- monoclinic ethylenediammonium tetrachlorocadmate (C2H10CdCl4N2) in P21/c: r2SCAN+rVV10 average Bader volume of N 13.0 Å3, average Bader volume of H 4.2 Å3, average Bader volume of Cd 15.5 Å3, average Bader volume of C 8.4 Å3, average Bader volume of Cl 31.3 Å3
- trigonal Ba3NiOs2O9 in P-3m1: r2SCAN+U average Bader volume of Ba 20.6 Å3, average Bader volume of Ni 8.7 Å3, average Bader volume of Os 10.5 Å3, average Bader volume of O 11.6 Å3
- Zr3CoGe2 in Pnma: r2SCAN average Bader volume of Zr 15.8 Å3, average Bader volume of Co 16.3 Å3, average Bader volume of Ge 23.2 Å3
- monoclinic Co2NbTe3 in P21/m: r2SCAN+rVV10 average Bader volume of Co 12.9 Å3, average Bader volume of Nb 14.5 Å3, average Bader volume of Te 32.6 Å3
- orthorhombic La4RhPt3 in Pmm2: r2SCAN average Bader volume of La 21.8 Å3, average Bader volume of Rh 26.0 Å3, average Bader volume of Pt 28.5 Å3
- monoclinic potassium hexabromohafnate (K2HfBr6) in P21/c: r2SCAN+rVV10 average Bader volume of K 21.9 Å3, average Bader volume of Hf 12.4 Å3, average Bader volume of Br 38.6 Å3
- orthorhombic Sc2RhCu in Pmma: r2SCAN average Bader volume of Sc 10.8 Å3, average Bader volume of Rh 24.2 Å3, average Bader volume of Cu 21.3 Å3
- ScRhCu4 in F-43m: r2SCAN average Bader volume of Sc 10.2 Å3, average Bader volume of Rh 19.2 Å3, average Bader volume of Cu 12.4 Å3